First-principles data

Compound	Space group	Case	Method	Remark	Result	lab value
tetragonal LaAuAl3	#107	Pt_Au, substitution level 1/5	DFT-r2SCAN	-	ΔE_sub -1.0 eV	-
trigonal ordered Na0.5Li0.5AlS2 (11-20)	#156	9.6 Å thick film	DFT-PBE	-	average distance from each atom to its closest neighbor 2.299 Å; z_max − z_min of the slab's atomic positions 9.444 Å; closest atom–atom distance 2.109 Å	-
orthorhombic TiNiSi	Pnma	(100) surface, 9.2 Å film	DFT (LDA)	-	density of states within about 0.2 eV of the Fermi energy 0.720 states/eV per atom	-
wurtzite AlAs (11-20)	#186	16.0 Å thick film	DFT-PBE	-	ionization potential (IP) 5.3 eV	AlAs (F-43m): ionisation energy = 6 eV
MgZnSi2N4	Pc	-	PET-MAD-S 1.6 (machine-learned potential)	-	formation energy per atom -1.2 eV per atom	-
In3Ga2P3Sb2	Cm	-	DFT-PBE	-	unit-cell edge length a 7.398 Å; unit-cell parameter b 4.292 Å; lattice constant c 17.75 Å; ρ 4.878 g/cm^3; average distance from each atom to its closest neighbor 2.558 Å; mean nearest-neighbour (NN) distance of antimony for a coordination number of 4 2.729 Å	-
orthorhombic Cu4Ag2GaSn	#38	-	DFT-PBEsol	-	density of states within about 0.4 eV of the Fermi energy 0.265 states/eV per atom; excess enthalpy over a mechanical mixture of P-6m2 Cu6GaSn and P-6m2 Ag6GaSn 46.04 meV/atom	-
monoclinic ordered WS1.25Se0.75	#8	two-dimensional (2D) nanosheet, number of layers: 1	DFT (LDA)	doubtful	CBM depth below vacuum 3.7 eV	-
orthorhombic Ca3GeO	#74	-	DFT-PBEsol	-	bulk modulus 62 GPa	-
AlGaNAs	P3m1	-	DFT-PBEsol	-	density of states within about 0.4 eV of the Fermi energy 0.136 states/eV per atom	-
trigonal ordered Ge0.75Si0.25	#156	In_Ge (site 2 of 6), substitution level 1/24	PET-OMat-S (machine-learned potential)	-	ΔE_sub 0.9 eV	-
trigonal TiWCN	#156	Zr_Ti, doped with 25% zirconium	DFT-PBEsol	doubtful	total spin moment ms of the cell 0.057 Bohr magnetons	-
TiPBr	-	neutral V_Br in a sheet, 36-site supercell	DFT-r2SCAN	doubtful	work function 4.3 eV	-
orthorhombic ordered InSe0.5S0.5	#31	-	DFT-PBEsol	-	shear sound speed (polycrystalline) 1.849 km s⁻¹; elastic-constant Debye temperature TD 210.8 K	-
rhombohedral ordered Sc0.8In0.2N	#166	-	BLYP	-	VRH shear modulus G 120.8 GPa; Hill Young's modulus EH 295.8 GPa; elastic modulus C11 367.8 GPa; elastic modulus C12 94.29 GPa	-
CuAu-ordered InGaSb2	P-4m2	-	HSEsol	doubtful: it includes the strain energy of another functional's geometry	excess enthalpy over a mechanical mixture of F-43m InSb and F-43m GaSb 17.01 meV/atom	-
rhombohedral ordered NaLiTe0.5Se0.5 (11-20)	#160	11.8 Å thick film	HSE06@PBE	-	CBM depth below vacuum 2.1 eV	-
rhombohedral TiAlC2 (10-10)	#166	4.4 Å thick film	DFT (LDA)	-	density of states within about 0.2 eV of the Fermi energy 0.485 states/eV per atom	-
cubic PtAg3	#221	-	DFT-PBEsol	-	unit-cell edge length a 4.008 Å; ρ 13.38 g/cm^3; average distance from each atom to its closest neighbor 2.834 Å; closest atom–atom distance 2.834 Å	-
Sn2S3Se	Pmc21	sheet, 1 layer	HSE06@PBE	-	calculated band gap 1.8 eV	-
zinc-blende InSb (110)	#216	13.8 Å thick film	rev-vdW-DF2	-	CBM depth below vacuum 4.3 eV	electron affinity = 4.59 eV (single crystal, (110) face, photoelectric threshold minus gap)
monoclinic ZrPtS2Te2	#6	two-dimensional (2D) nanosheet, number of layers: 1	DFT-PBE	-	density of states within about 0.2 eV of the Fermi energy 0.324 states/eV per atom	-
tetragonal MnGa2S4	#82	neutral V_Ga (site 1 of 2), relative to the pure elements, supercell of 35 atoms	PET-OMat-S (machine-learned potential)	-	E_form 3.8 eV	-
TiV2NbO8	Pmmm	-	DFT-PBEsol	-	ρ 4.937 g/cm^3; average distance from each atom to its closest neighbor 1.950 Å; unit-cell edge length a 2.924 Å; unit-cell parameter b 6.503 Å; lattice constant c 6.555 Å; mean nearest-neighbour (NN) distance of vanadium for a coordination number of 6 1.960 Å	-